- BaMn2(PO4)2 (R-3): r2SCAN+U electron density of states mass 0.48 m_e, effective density of conduction states at 300 K 8.4e+18 per cm³, distance to the next conduction band of its spin 0.32 eV, hole mass 8.3 m_e, hole density of states mass 15 m_e, effective density of valence states at 300 K 1.5e+21 per cm³
- rhombohedral CrO(OH) (R3m, rhombohedral): r2SCAN+U+rVV10 electron density of states mass 2.2 m_e, effective density of conduction states at 300 K 8.2e+19 per cm³, distance to the next conduction band of its spin 0.44 eV, hole mass 2.2 m_e, hole density of states mass 2.1 m_e, effective density of valence states at 300 K 7.7e+19 per cm³